Q: What does HSE12s give for the (010) surface of PdAu2Sn4 (C2/m) (4.2 Å film) (remark: doubtful: it includes the strain energy of another functional's geometry)?
A: The surface energy is 0.7 J/m^2.

Q: What does PET-OMat-S (machine-learned potential) give for a (110)-oriented tetragonal Bi2InY surface (P4/mmm) (5.9 Å film)?
A: The surface energy is 0.4 J/m^2.

Task: estimate the PET-OMat-S (machine-learned potential) result for a (111)-oriented L12 Al3Tm surface (7.2 Å film).
Answer: surface energy 1.1 J/m^2

Q: What does PET-MAD-S 1.6 (machine-learned potential) give for a (110)-oriented monoclinic In6P2As3Sb surface (P2/m) (6.9 Å film)?
A: The surface energy is 0.4 J/m^2.

Q: What does r2SCAN meta-GGA give for a (100)-oriented tetragonal GeSc2Te4 surface (I-4m2) (8.8 Å film)?
A: The surface energy is 0.3 J/m^2.

Q: What does DFT (PBEsol) give for a (0001)-oriented D024 Pt3Ti surface (P63/mmc) (15.7 Å film)?
A: The surface energy is 2.1 J/m^2.

Q: What does DFT-LDA give for the (11-20) surface of SrCa2Zn2Ga2 (R-3m) (9.0 Å film) (remark: doubtful: it includes the strain energy of another functional's geometry)?
A: The surface energy is 1.1 J/m^2.

Q: What does HSE06 hybrid DFT give for a (001)-oriented orthorhombic Ga2In2IrSr surface (Pmma) (14.5 Å film) (remark: doubtful: it includes the strain energy of another functional's geometry)?
A: The surface energy is 0.9 J/m^2.

Q: What does PBEsol+SOC give for the (110) surface of CoNiCu3Al5 (P4mm) (6.2 Å film) (remark: doubtful: it includes the strain energy of another functional's geometry)?
A: The surface energy is 1.5 J/m^2.

Q: What does vdW-DF2 give for a (100)-oriented tetragonal InCd2CuS4 surface (I-42m) (14.1 Å film) (remark: doubtful: it includes the strain energy of another functional's geometry)?
A: The surface energy is 0.8 J/m^2.

Task: estimate the DFT (PBEsol) result for a (11-20)-oriented hexagonal AuScSi surface (P-6m2) (6.3 Å film).
Answer: surface energy 1.6 J/m^2

Q: What does r2SCAN+D3(BJ)-ATM give for a (100)-oriented orthorhombic Cu2TlCsCl4 surface (I222) (14.7 Å film) (remark: doubtful: it includes the strain energy of another functional's geometry)?
A: The surface energy is 0.2 J/m^2.

Q: What does r2SCAN+SOC give for a (001)-oriented monoclinic Zr5S2 surface (C2/c) (12.7 Å film) (remark: doubtful: it includes the strain energy of another functional's geometry)?
A: The surface energy is 1.7 J/m^2.

Q: What does PET-OMat-S (machine-learned potential) give for a (010)-oriented monoclinic InCuY4 surface (P21/m) (10.4 Å film)?
A: The surface energy is 1.0 J/m^2.

Q: What does r2SCAN+D4 give for a (110)-oriented orthorhombic ordered Mg0.5Cd0.5Te surface (Pmc21) (11.9 Å film)?
A: The surface energy is 0.4 J/m^2.

Task: estimate the optB88-vdW result for the (100) surface of NbWMo2 (Immm) (11.1 Å film) (remark: doubtful: it includes the strain energy of another functional's geometry).
Answer: surface energy 3.6 J/m^2